{"compound": "Ca₂Fe₂O₅ (dicalcium ferrite)", "space_group": "No. 5", "method": "r²SCAN+U", "magnetic moment per atom [μB/atom]": 0.0}